Q: What does r2SCAN+rVV10 give for a pseudomorphic Mo film on the bare cubic TaN(100) surface (remark: this method missed its lab check on wetting; depends on the slab's thickness, as the crystal is unstable; includes a change of the substrate itself; a soft, vacancy-free slab, unlike the real crystal)?
A: The energy per atom to add monolayer 2 from the unstrained bulk metal is -0.50 eV.